First-principles data

We ran transition-state theory on r2SCAN+rVV10 on a single Cr atom adsorbed on monolayer 1T-PtS2 (remark: this method missed its lab check on barriers) and found that its rate per path of hopping in the easiest direction (25 °C) is 9.7e+07 s⁻¹, its rate per path of hopping in the easiest direction (100 °C) is 7.8e+08 s⁻¹, its rate per path of hopping in the easiest direction (250 °C) is 8.4e+09 s⁻¹ and its rate per path of hopping in the easiest direction (400 °C) is 3.1e+10 s⁻¹.
When the reaction CH3OH* → CH3* + OH* on Ru(0001) precovered with 2.5 acac per nm² (1.59 nm² cell, acac: acetylacetonate) is calculated with rev-vdW-DF2 (remark: the barrier may be too high, as the path starts above the reactants' lowest state; the barrier may be too low, as DFT didn't follow the whole path), the C-O distance in the transition state (breaking bond) is 2.20 Å, the magnitude of the transition state's imaginary frequency (rigid slab) is 352 cm-1, the net Bader charge on the adsorbate in the transition state is -0.36 e and the zero-point correction to the forward barrier is -0.18 eV.
When Co substituting for Ru at the Σ7 (321)[-111] symmetric tilt grain boundary in CsCl-type RuAl (one solute atom per 1.00 nm²) is calculated with PBEsol (remark: not checked against measurements), the Rice-Wang change in the work of separation per solute atom (negative if embrittling) (solute at its most stable site on either fracture surface) is 0.19 eV.
We ran PBE0-D3(BJ)//ωB97X-D3(BJ) on the entrance-channel complex of the gas-phase HfHCl3 + BH3 → HfH2Cl2 + BH2Cl exchange reaction (S = 0) (remark: not checked against measurements) and found that its enthalpy at 298 K relative to the separated reactants is -226.9 kJ/mol.
We ran optB88-vdW//rev-vdW-DF2 on the surface reaction CH3C(O)2CHC(CH3)O(ads) → acac(ads) + O(ads) on Ir(100) (acac: acetylacetonate) (remark: not checked against measurements) and found that its reaction energy (each species adsorbed separately) is -0.34 eV.
We ran r2SCAN on tetragonal (P42/nmc) HfO2:La,H with La at a cation-site fraction of 3.12% and H at an anion-site fraction of 1.56% (fully relaxed, single Hf31LaO63H SQS) (remark: the same calculation in r2SCAN+rVV10 missed its lab check; the tetragonal cell is distorted, and is tetragonal only on average; the cell is held, and may deform if free; linear only in small fields; functionals disagree widely) and found that its mean static permittivity (at fixed strain) is 168.6, its lowest principal static permittivity (at fixed strain) is 18.5, its middle principal static permittivity (at fixed strain) is 95.0 and its highest principal static permittivity (at fixed strain) is 392.3.
We ran HSE06 on a nearest-neighbor Ge_Zr–Ga_Zr pair in monoclinic zirconia (charge 0, spin 1/2, about C1 symmetry, nucleus: Zr with 7 O at 2.09 to 2.25 Å, 3.36 Å from the atom with the most spin) (remark: a lower, rearranged state exists; the isotropic part lacks core polarization) and found that its axial ⁹¹Zr hyperfine coupling b (A∥ = a + 2b) is 0.22 MHz.
When an In atom (with a share of the trapped electrons; neighbours O at 2.11, 2.13, 2.26, 2.42 and 2.47 Å; nearest metal In at 2.79 Å; 2.28 Å from the defect) at an O vacancy holding one H (charge -1; as H on metal; the missing O was bonded to 3 In and 1 Zn; nearest metals In at 1.8 Å, In at 2.1 Å, Zn at 2.2 Å, In at 2.3 Å and Ga at 3.2 Å) in amorphous 2:1:1 indium-gallium-zinc oxide is calculated with r2SCAN ΔSCF (remark: not checked against measurements; a learned potential made the glass; it may ionize in a larger cell; metals trap two of the electrons, and in HSE06 such forms are almost never as stable as charge +1; without the cell's charged background, about 0.2 eV higher per unit of positive charge), the core-level In 3d binding-energy shift (relative to its element's mean in the defect-free film) is -0.54 eV.
When a nearest-neighbor O_i–Se_Si pair in silicon-I (ground-state structure at each charge state q) is calculated with r2SCAN, the relaxation volume (charge 0) is 15.0 Å³, the slope of the formation energy with tensile biaxial strain in the (001) plane (charge 0, minimum over orientations) is -134 meV/%, the slope of the formation energy with tensile biaxial strain in the (001) plane (charge 0, maximum over orientations) is -75 meV/%, the slope of the formation energy with tensile strain under uniaxial stress along [110] (charge 0, minimum over orientations) is -101 meV/% and the slope of the formation energy with tensile strain under uniaxial stress along [110] (charge 0, maximum over orientations) is -19 meV/%.
We ran r2SCAN on an O atom (bonded to 3 Ga at 1.85 to 1.86 Å) in amorphous Ga2O3 (a-Ga2O3) (non-defective cell, melt-quench realization 7) (remark: such values missed their lab check; a learned potential made the glass) and found that its quadrupole coupling C_Q of ¹⁷O is 3.66 MHz and its field-gradient asymmetry η is 0.66.
When Ti(CH3)2Cl2 + Al(CH3)3 → Ti(CH3)3Cl + Al(CH3)2Cl (gas-phase ligand exchange) is calculated with ωB97X-D3(BJ), the Ti-C distance (new bond in the first product) is 2.04 Å, the Ti-C Mayer bond order (new bond in the first product) is 1.13, the Hirshfeld charge on the Ti in the first product is 0.52 e, the Al-Cl distance (new bond in the second product) is 2.11 Å, the Al-Cl Mayer bond order (new bond in the second product) is 1.14 and the Hirshfeld charge on the Al in the second product is 0.58 e.
We ran binary-encounter-Bethe (BEB) theory on G0W0 levels//ωB97X-D3(BJ) on gaseous Fe(CO)4(N2) (name: tetracarbonyl(dinitrogen)iron) (remark: not checked against measurements) and found that its total electron-impact ionization cross section at 8 eV is 0.000692 Å², its total electron-impact ionization cross section at 10 eV is 0.402 Å², its total electron-impact ionization cross section at 12 eV is 0.939 Å², its total electron-impact ionization cross section at 15 eV is 1.68 Å², its total electron-impact ionization cross section at 20 eV is 4.52 Å² and its total electron-impact ionization cross section at 30 eV is 10.2 Å².
We ran ωB97M-V/SMD//B3LYP-D4 on the aqueous cleavage of the Ti-O bond of Ti(OH)3-OSi(OH)3 (a cluster model of a silicate of Ti) by HF with H3O⁺ (3 further explicit waters, etchant at 1 mol/L, its parts already together, a path on which the metal first binds the new group) (remark: this method missed its lab check; includes the metal's uptake of water; the metal may hold too few waters; forms with a further bridge, which can be much lower, were left out) and found that its electronic energy of the reactant complex relative to the separated reactants is -117.5 kJ/mol, its electronic energy of the first intermediate relative to the separated reactants (with the bond whole and a new group other than water on the metal) is -158.8 kJ/mol, its electronic energy of the second intermediate relative to the separated reactants (with the bond whole and a new group other than water on the metal) is -136.7 kJ/mol, its electronic energy of the third transition state relative to the separated reactants (Ti-O breaks) is -118.3 kJ/mol and its electronic energy of the product complex relative to the separated reactants is -130.5 kJ/mol.
We ran HISS on a nearest-neighbor H_i–S_O pair in baddeleyite-type hafnium oxide (O site with Hf coordination number 3 and average bond distance 2.08 Å, supercell moment 1 μB for charge 0, 0 μB for charge -1) (remark: one charge is never the lowest (negative U); the host also self-traps holes; such barriers missed their lab check, and real ones can be far lower) and found that its Marcus capture barrier (hole capture at charge -1) is 0.28 eV.
When the transition state of the gas-phase oxygen transfer WCp2 + N2O → WOCp2 + N2 (triplet pathway) is calculated with ωB97X-D3(BJ), the N-O distance (breaking bond) is 1.30 Å, the N-O Mayer bond order (breaking bond) is 1.17, the W-O distance (forming bond) is 2.47 Å and the W-O Mayer bond order (forming bond) is 0.35.
We ran r2SCAN+rVV10//rev-vdW-DF2 on CH3CH2I* → CH3CHI* + H* on Mo(110) precovered with 2.7 CH2CHCH2/nm² (1.12 nm² surface supercell) (remark: the same calculation in rev-vdW-DF2 missed its lab check on clean surfaces' barriers; the barrier may be too high, as the path starts above the reactants' lowest state; the clean surface's value is doubtful; a reactant or product has no intact minimum; further bonds break past the saddle) and found that its energy of the transition state less that on the clean surface, both relative to the gas is 0.92 eV.
We ran r2SCAN+rVV10 on the Fe(001)/P4mm-KNbO3(001)/Fe(001) junction in short circuit (17 cation layers ending in NbO2, bcc Fe electrodes coherently strained to the film, ideal abrupt interfaces, single-domain, layers numbered in the direction of P) (remark: not checked against measurements) and found that its out-of-plane polar cation-anion offset in cation plane 7 is 0.09 Å, its out-of-plane polar cation-anion offset in cation plane 8 is 0.05 Å, its out-of-plane polar cation-anion offset in cation plane 9 is 0.09 Å, its out-of-plane polar cation-anion offset in cation plane 10 is 0.05 Å, its out-of-plane polar cation-anion offset in cation plane 11 is 0.09 Å and its out-of-plane polar cation-anion offset in cation plane 12 is 0.05 Å.
When the reaction SiH3N(CH3)2* → SiH2N(CH3)2* + H* on Si-terminated PtSi(011) (axes b < a < c) precovered with 3.8 PF3 per nm² (1.58 nm² surface supercell) is calculated with harmonic transition-state theory on optB88-vdW//rev-vdW-DF2 (remark: the same calculation in rev-vdW-DF2 missed its lab check on clean surfaces' barriers; counts from the reactant's rearranged layer; any barrier to entering the layer is left out; may be too fast, as any rise to the separated fragments isn't counted), the log10 of the reaction probability per collision from the gas (300 °C, if the layer doesn't block it) is -2.5.
When the surface reaction SiHCl3* → SiCl3* + H* on silicon-terminated Mo3Si(110) precovered with 3.7 N(CH3)2/nm² (1.35 nm² surface supercell) is calculated with harmonic transition-state theory on rev-vdW-DF2 (remark: this method missed its lab check on clean surfaces' barriers; the layer rearranges into a higher form than its reference, and a lower one may exist; the search may have missed a lower arrangement of the layer; may be too fast, as any rise to the separated fragments isn't counted), the log10 of the forward rate constant in s⁻¹ (200 °C) is 5.7, the log10 of the forward rate constant in s⁻¹ (300 °C) is 6.8 and the log10 of the forward rate constant in s⁻¹ (400 °C) is 7.5.
When an O atom (bonded to 4 Zn; 3.93 Å from the defect) at interstitial H (charge -1; as H on metal; nearest metals Ga at 1.6 Å, Zn at 1.7 Å, Zn at 2.8 Å, Ga at 3.1 Å and Zn at 3.4 Å) in amorphous GaZnO_x (Ga/Zn = 1/2) is calculated with r2SCAN (remark: not checked against measurements; a learned potential made the glass; usually not the lowest form at this charge; includes a lasting rearrangement of the glass; without the cell's charged background, about 0.2 eV higher per unit of positive charge; with the core hole its sign may differ), the initial-state O 1s binding-energy shift (relative to its element's mean in the defect-free film) is 0.27 eV and the initial-state O 1s binding-energy shift (relative to the same atom without the defect) is 0.23 eV.
When an N atom (bonded to 2 C, and to Si of the surface) of intact adsorbed pyridine on amorphous Si3N4 surface bearing 4.3 F nm⁻² and 4.3 NH nm⁻² (coverage 0.86 × 10¹⁴ cm⁻²) is calculated with r2SCAN+rVV10 (remark: one small patch, and a learned potential made the glass; the surface is metastable, as it has a lower form), the bond length N-C is 1.34 Å, the bond length N-Si (to the surface) is 2.12 Å and the height above the adsorbate-free surface's top heavy atom is 0.1 Å.
We ran PBEsol ΔSCF on r2SCAN+rVV10 geometries on a surface Ti atom (bonded to 5 N, and to Cl of the adsorbate; 0.1 Å above the adsorbate-free surface's top heavy atom) beside the adsorbed product of the step TiCl4 → TiCl3* + Cl* on bare TiN(100) (coverage 0.86 per nm²) (remark: its lab check passed, but had no case like this; not fully relaxed in its magnetic state; the product may have lower forms) and found that its core-level Ti 2p3/2 binding-energy shift (relative to the substrate's own line) is 0.49 eV.
When an O atom (neighbours Ga at 1.89 Å (which has 4 O), Zn at 2.00 Å (4 O), Zn at 2.03 Å (4 O), Zn at 2.11 Å (5 O)) in amorphous GaZnO_x (Ga/Zn = 1/5) (non-defective cell, melt-quench realization 3) is calculated with HSE06 ΔSCF on r2SCAN geometries (remark: not checked against measurements; a learned potential made the glass), the core-level O 1s binding-energy shift (relative to its element's mean in the defect-free film) is 0.62 eV.
When the reactant complex of the gas-phase abstraction Rh(EtCp)(CO)2 + OH → Rh(cyclo[C(CHCH3)CHCHCHCH])(CO)2 + H2O (spin doublet) is calculated with r2SCAN-D4//ωB97X-D3(BJ) (remark: not checked against measurements), the enthalpy at 298 K relative to the separated reactants is -81.1 kJ/mol.